HISS gives substitutional P on an In site near the HfO2/InP(001) interface with In-terminated InP (3.6 Å into the InP from interface 1, the upper cation-terminated (001) face of InP against HfO2, at a site bonded to 4 P) (remark: one site in one model; includes a wider rearrangement of the stack; its depth differs with its charge; the same calculation in HSE06 missed its lab check) a spacing of the (q/q−1) and (q+1/q) charge transition levels, U_eff = ε(q/q−1) − ε(q+1/q), at q = +1 of -0.34 eV.
DD-PBE0 predicts that interstitial O in amorphous InGaZnO4 (at a site where it rests at charge 0 as a peroxide ion, with O bonded to Zn at 1.95 Å, Zn at 2.06 Å, and O bonded to Ga at 1.90 Å, In at 2.32 Å) (remark: a learned potential made the glass; not checked against measurements, and a related check on crystals missed; a single hole may be bound too weakly; one site in one model) has a U_eff of -1.65 eV.
HSE06 (relaxed in HSE06) predicts that O_i defect in amorphous In-Ga-Zn oxide, cation ratio In:Ga:Zn = 1:3:2 (O_a–O_b peroxo species when q = 0, r(O_a–Ga) = 1.96 Å, r(O_a–Zn) = 2.13 Å, r(O_b–Ga) = 1.94, 2.19 Å) (remark: a learned potential made the glass; not checked against measurements, and a related check on crystals missed; one site in one model) has a U_eff of -0.89 eV.
TASK predicts that interstitial H near the interface of Al2O3 on Si(001) (7.9 Å into the Si from interface 2, the lower (001) face of Si against Al2O3, bonded to 2 Si at charge +1, bonded to 1 Si at charge -1) (remark: one site in one model; the same calculation in HSE06 missed its lab check) has a spacing of the (q/q−1) and (q+1/q) charge transition levels, U_eff = ε(q/q−1) − ε(q+1/q), at q = 0 of 0.01 eV.
DD-PBE0 predicts that one N atom replacing one O atom in amorphous In-Ga-Zn oxide (In:Ga:Zn atomic ratio 2:2:1) (O site, first coordination shell in the undefected structure: 2 Ga (1.85, 1.86 Å) + 1 In (2.25 Å)) (remark: a learned potential made the glass; not checked against measurements, and a related check on crystals missed; a single hole may be bound too weakly; one site in one model) has a U_eff of 0.65 eV.
hybrid DFT (HSE06) predicts that an O vacancy near the interface of monoclinic HfO2(001) on amorphous SiO2 (0.5 Å into the monoclinic HfO2 from interface 2, at a site bonded to 2 Hf + 1 Si) (remark: one site in one model; includes a wider rearrangement of the stack; this method missed its lab check) has a spacing of the (q/q−1) and (q+1/q) charge transition levels, U_eff = ε(q/q−1) − ε(q+1/q), at q = +1 of 0.14 eV and a spacing of the (q/q−1) and (q+1/q) charge transition levels, U_eff = ε(q/q−1) − ε(q+1/q), at q = 0 of 1.85 eV.
hybrid DFT (HSE06) gives H_i in the interfacial region of Si3N4 on Si(001) (7.2 Å into the Si from interface 1, bonded to 2 Si at charge +1, bonded to 1 Si at charge -1) (remark: one site in one model; this method missed its lab check) a spacing of the (q/q−1) and (q+1/q) charge transition levels, U_eff = ε(q/q−1) − ε(q+1/q), at q = 0 of -0.27 eV.
TASK predicts that interstitial H near the interfaces of the HfO2/SiO2/Si(110) structure (2.7 Å into the amorphous SiO2 from interface 4, the lower (110) face of Si against SiO2, bonded to 1 O at charge +1, bonded to 1 H at charge -1) (remark: one site in one model; the defect moves or rebonds away from this site; its depth differs with its charge; the same calculation in HSE06 missed its lab check) has a spacing of the (q/q−1) and (q+1/q) charge transition levels, U_eff = ε(q/q−1) − ε(q+1/q), at q = 0 of 0.47 eV.